Computed values

tetragonal Ba5Se4Te (I4/m) | HSE06 | calculated Eg (direct): 2.773 eV | directional harmonic mean hole mass ⟨1/mh*⟩⁻¹: 0.491 m_0
hexagonal Co2Nb (P63/mmc) | PBEsol+DMFT | highest long-lived on-site d-electron moment in the paramagnetic (PM) phase: 0.318 μB | largest instantaneous d-electron local moment: 1.753 μB | ratio of the quasiparticle effective mass to the band mass: 1.415